r²SCAN predicts that TaCoAl5 (space group #123) has a near-Fermi-level density of states (DOS, window half-width ≈ 0.2 eV) of 0.442 states/eV per atom. r²SCAN+SOC predicts that Nb2V3Mo (space group #166) (-3% isotropic strain within the (0001) plane) (remark: doubtful: the average over energy may be far from the value at the Fermi level itself, and can even change the other way) has a near-Fermi-level density of states (DOS, window half-width ≈ 0.2 eV) of 0.639 states/eV per atom. LDA+SOC predicts that VHg (space group #166) (remark: not the ground state) has a near-Fermi-level density of states (DOS, window half-width ≈ 0.2 eV) of 1.443 states/eV per atom and a maximum local spin moment of 0.001 μ_B. PBEsol+U gives TaV2MoO6 (space group #146) (+0.8% isotropic strain within the (0001) plane) (remark: doubtful) a near-Fermi-level density of states (DOS, window half-width ≈ 0.2 eV) of 0.210 states/eV per atom and a spin polarization near the Fermi level of -89.49 %. mBEEF predicts that Mg2Ga (space group #12) has a near-Fermi-level density of states (DOS, window half-width ≈ 0.2 eV) of 0.330 states/eV per atom. mBEEF predicts that MgSc4Al5 (space group #123) (-1.5% isotropic strain within the (001) plane) has a near-Fermi-level density of states (DOS, window half-width ≈ 0.2 eV) of 0.525 states/eV per atom. r²SCAN predicts that CoBi2O6 (space group #162) has a near-Fermi-level density of states (DOS, window half-width ≈ 0.2 eV) of 0.268 states/eV per atom, a spin polarization near the Fermi level of -93.86 %, a Hill shear modulus of 44.06 GPa, a Hill Young's modulus EH of 118.8 GPa, a second-order elastic constant C11 of 231.2 GPa and a second-order elastic constant C12 of 155.2 GPa. optB86b-vdW predicts that niobium(II) sulfide (space group #187) has a near-Fermi-level density of states (DOS, window half-width ≈ 0.2 eV) of 0.636 states/eV per atom and an average vF of 5.526 10⁵ m/s. OFR2 predicts that GeBi2Se4 (space group #166) (+0.8% isotropic strain within the (0001) plane) has a near-Fermi-level density of states (DOS, window half-width ≈ 0.2 eV) of 0.442 states/eV per atom. MS-PBEl predicts that KCo2S2 (space group #139) has a near-Fermi-level density of states (DOS, window half-width ≈ 0.2 eV) of 0.501 states/eV per atom, a spin polarization near the Fermi level of -5.41 % and a maximum local spin moment of 2.102 μ_B. HSE predicts that Ta4Mo3Ir (space group #47) (+2.4% biaxial strain in (001), no Poisson relaxation) has a near-Fermi-level density of states (DOS, window half-width ≈ 0.2 eV) of 0.501 states/eV per atom, an E_strained − E_unstrained of 32.90 meV/atom and a mean biaxial stress (tension positive) of 12.51 GPa. GGA-PBEsol gives BaIrIn2 (space group Cmcm) a near-Fermi-level density of states (DOS, window half-width ≈ 0.2 eV) of 0.471 states/eV per atom. GGA-PBEsol predicts that Ni5PbSi (space group P4/mmm) has a near-Fermi-level density of states (DOS, window half-width ≈ 0.2 eV) of 0.249 states/eV per atom. DFT-LDA gives ZnY2Pd3 (space group P4/mmm) (-1% biaxial strain in the (001) plane) (remark: doubtful: the k-mesh, or the interpolation on it, may be too coarse) a near-Fermi-level density of states (DOS, window half-width ≈ 0.2 eV) of 0.494 states/eV per atom, an E_strained − E_unstrained of 2.008 meV/atom and a mean biaxial stress (tension positive) of -1.322 GPa. HSE predicts that LiHf2Cl6 (space group #162) (at a pressure of 2 GPa) has a near-Fermi-level density of states (DOS, window half-width ≈ 0.2 eV) of 0.545 states/eV per atom. rev-vdW-DF2 gives NbPt2Ni (space group #139) (same cell size and shape as HfPt2Ni) a near-Fermi-level density of states (DOS, window half-width ≈ 0.2 eV) of 0.526 states/eV per atom, an average vF of 4.073 10⁵ m/s and a maximum local spin moment of 0.000 μ_B. r²SCAN+SOC gives Cu2SnTe3 (space group #44) (+1% isotropic strain within the (010) plane) a near-Fermi-level density of states (DOS, window half-width ≈ 0.2 eV) of 0.100 states/eV per atom, an E_strained − E_unstrained of 1.709 meV/atom and a mean biaxial stress (tension positive) of 0.929 GPa. HLE17 predicts that Hf2Co6C (space group #225) ((111)-layered antiferromagnetic order) has a near-Fermi-level density of states (DOS, window half-width ≈ 0.2 eV) of 0.640 states/eV per atom and a maximum local spin moment of 0.602 μ_B. LDA (VWN) predicts that Zr5Se4 (space group I4/m) has a near-Fermi-level density of states (DOS, window half-width ≈ 0.2 eV) of 0.678 states/eV per atom. GGA-PBEsol gives Ti4CuNi (space group #123) a near-Fermi-level density of states (DOS, window half-width ≈ 0.2 eV) of 0.626 states/eV per atom, a Hill shear modulus of 61.47 GPa, a Hill Young's modulus EH of 161.5 GPa, a second-order elastic constant C11 of 233.1 GPa, a second-order elastic constant C12 of 82.46 GPa and a second-order elastic constant C13 of 124.8 GPa. rSCAN gives MgLa3Fe (space group Pm-3m) a near-Fermi-level density of states (DOS, window half-width ≈ 0.2 eV) of 1.040 states/eV per atom. GGA-PBEsol gives Sr2PdLi (space group #123) a near-Fermi-level density of states (DOS, window half-width ≈ 0.2 eV) of 0.716 states/eV per atom and an average vF of 4.553 10⁵ m/s. MS2 gives La2Pt3In3 (space group #38) a near-Fermi-level density of states (DOS, window half-width ≈ 0.2 eV) of 0.488 states/eV per atom. r²SCAN gives V5RuGe2 (space group #115) (-2.4% uniaxial strain parallel to [100]) a near-Fermi-level density of states (DOS, window half-width ≈ 0.2 eV) of 0.517 states/eV per atom, an E_strained − E_unstrained of 8.351 meV/atom and a uniaxial normal stress (compression negative) of -8.608 GPa. GGA-PBEsol predicts that Ba2C2Br (space group C2/c) (on the lattice of Ba2C2I) has a near-Fermi-level density of states (DOS, window half-width ≈ 0.2 eV) of 0.436 states/eV per atom. SOGGA predicts that Nb7Ge (space group #139) (-1.5% uniaxial strain parallel to [110]) has a near-Fermi-level density of states (DOS, window half-width ≈ 0.2 eV) of 1.152 states/eV per atom. r²SCAN predicts that indium monobismuthide (space group #129) (+4.5% isotropic strain within the (100) plane) (remark: doubtful) has a near-Fermi-level density of states (DOS, window half-width ≈ 0.2 eV) of 0.331 states/eV per atom, an average vF of 5.130 10⁵ m/s and an E_strained − E_unstrained of 13.63 meV/atom. GGA-PBEsol predicts that MnFe2Pt2Ni5 (space group #99) (-3.6% uniaxial strain parallel to [001]) has a near-Fermi-level density of states (DOS, window half-width ≈ 0.2 eV) of 1.311 states/eV per atom, a spin polarization near the Fermi level of -39.90 %, a maximum local spin moment of 3.300 μ_B, an E_strained − E_unstrained of 4.953 meV/atom and a uniaxial normal stress (compression negative) of -3.029 GPa. GGA-PBEsol predicts that Lu3Se2S (space group Immm) (on the lattice of Sc3Se2S) has a near-Fermi-level density of states (DOS, window half-width ≈ 0.2 eV) of 0.385 states/eV per atom. HSE predicts that VPdAu (space group #47) has a near-Fermi-level density of states (DOS, window half-width ≈ 0.2 eV) of 0.400 states/eV per atom. DFT-LDA gives Ba2IrCuAl4 (space group #38) a near-Fermi-level density of states (DOS, window half-width ≈ 0.2 eV) of 0.557 states/eV per atom. GGA-PBEsol gives La2Pt3Hg3 (space group Amm2) (-2.4% biaxial strain in the (001) plane) a near-Fermi-level density of states (DOS, window half-width ≈ 0.2 eV) of 0.517 states/eV per atom, an E_strained − E_unstrained of 10.03 meV/atom and a mean biaxial stress (tension positive) of -3.098 GPa.